substrate-free film of 2 cation layers cut parallel to (10-10) from a wurtzite-type AlN crystal (P63mc), zero adsorbate coverage / r²SCAN+rVV10 (remark: not checked against measurements; it may have no barrier to the lower form; only metastable) / cation Bader charge averaged over cation layer 1 on both sides (layer 1 = outermost): 2.38 e
gas-phase reaction Mn(dmamp)2 → Mn(dmamp) + dmamp, dmamp: 1-dimethylamino-2-methyl-2-propoxo / a collision-limit estimate on PBE0-D3(BJ) (remark: not checked against measurements; the functionals disagree widely) / common logarithm of an upper bound on the high-pressure-limit rate constant in s⁻¹ at 200 °C: -22.8 / common logarithm of an upper bound on the high-pressure-limit rate constant in s⁻¹ at 300 °C: -15.0 / common logarithm of an upper bound on the high-pressure-limit rate constant in s⁻¹ at 400 °C: -9.5
oxygen vacancy (V_O) close to the interface between amorphous SiO2 and amorphous InGaZnO4 (model 2), distance to interface 2 = 5.7 Å, in a-SiO2, Si coordination number 2 / HSE06 hybrid DFT (remark: one site in one model; a metastable level; not converged with the cell's size; this method missed its lab check; includes rebonding) / ΔQ = (Σ m_i ΔR_i²)^½ between charge states +1 and 0: 16.6 amu^½ Å
H/Si(100)-(2×1) at one H per dimer atom, reaction Si-H* + Si(nPr)(OMe)3 → Si-OMe* + SiH(nPr)(OMe)2 (Si(nPr)(OMe)3 = trimethoxy(propyl)silane), surface cell area 1.18 nm², p = 10 Pa / transition-state theory on optB88-vdW//r²SCAN+rVV10 (remark: r2SCAN+rVV10 missed its lab check on sticking probabilities) / Arrhenius activation energy of the reaction from the adsorbed state at 250 °C: 1.32 eV / log10[k(250 °C)/s⁻¹] for the adsorbed precursor state reacting: -3.1 / decadic logarithm of the reverse reaction rate constant, k in s⁻¹, at 250 °C: 0.8 / log10 of the fraction of impinging molecules that react at 250 °C: -15.2
C-type Dy2O3, In on Dy's site, on the 8a site with 6 O neighbours at a mean 2.28 Å / HSE06 hybrid DFT (remark: this charge state isn't settled) / closest indium–oxygen distance, charge state +2: 2.08 angstrom / displacement of In from the lattice site in charge state +2: 0.36 angstrom / closest indium–oxygen distance, charge state 0: 2.21 angstrom / displacement of In from the lattice site in charge state 0: 0.00 angstrom / closest indium–oxygen distance, charge state -2: 2.55 angstrom / displacement of In from the lattice site in charge state -2: 0.46 angstrom
polar dissociation of an isolated SiH2BrI molecule to SiHBrI⁺ and H⁻ by electron impact / ωB97M-V//ωB97X-D3(BJ) (remark: not checked against measurements) / thermodynamic threshold (T = 0 K): 10.43 eV
acetylacetone (enol) adsorbed on bare monoclinic HfO2(001), coverage 0.95 per nm², reacted: split into C5H7O2 (on Hf) and H (on O), 1 O-H bond opened / r²SCAN+rVV10 (remark: the surface is metastable, as it has a lower form; other products may be lower) / adsorption energy with surface reaction, referenced to the gas-phase molecule (exothermic negative): -4.17 eV
reaction TiCpCl3* + Si* → TiCpCl2* + SiCl* on Si-terminated C54-TiSi2(111) / rev-vdW-DF2 (remark: the surface itself rearranges; the barrier may be too low, as DFT didn't follow the whole path; DFT didn't follow the whole path; the saddle is mainly another motion than the bond's breaking) / breaking Ti-Cl bond distance at the TS: 2.64 angstrom / d(Cl–Si) at the transition state for the incipient bond: 2.26 angstrom / transition-state imaginary-mode wavenumber with immobile slab atoms, sign dropped: 41 cm⁻¹ / net atomic Bader charges summed over the adsorbate in the transition state: -0.91 e / zero-point energy correction to the forward activation energy: -0.01 eV